First-principles data

At the r²SCAN level, FePd2Ag [R-3m] shows a logarithmic volume derivative of the magnetic moment of 0.25 and a modulus of hydrostatic compression of 150 GPa.
According to r²SCAN, Nb2V3P2 [C2/m, #12] has a C11 of 309 GPa, a C12 of 156 GPa, a C13 of 175 GPa, a C22 of 315 GPa, a C23 of 181 GPa and a C33 of 285 GPa.
At the r²SCAN level, AgS [P63/mmc, #194] shows a N_4d(EF) of Ag in states/(eV·Ag atom) of 0.16 and a N_3p(EF) of S in states/(eV·S atom) of 0.41.
At the r²SCAN+rVV10 level, Li4Y3ScTe8 [R-3m, #166] shows a formation energy per atom of -1.49 eV/atom.